Simulation summary

| Crystal | Space group | System | Theory | Remark | Result | expt. |
|---|---|---|---|---|---|---|
| GeSi5N8 | I-4 | Al substituting for Si (site 2 of 2), 10% Al | DFT (r2SCAN) | - | total spin moment per cell 1 Bohr magnetons; maximum spin magnetic moment on a single atom 0.066 Bohr magnetons | - |
| GaSe | P6₃/mmc, #194 | (101̄0)-oriented surface, 16.3 Å film | DFT (r2SCAN) | doubtful: it includes the strain energy of another functional's geometry | surface formation energy 0.37 J/m² | - |
| BeZn3S3Se | R3m | (11-20) surface, 9.4 Å film | PBE+D3(BJ) | - | ionization energy 5.87 eV | - |
| rocksalt AgCl | Fm3̄m, #225 | (001)-oriented surface, 5.4 Å film | r²SCAN+rVV10 | - | ionization energy 6.02 eV | AgCl (Fm-3m): ionisation energy = 7.55 eV (UPS) |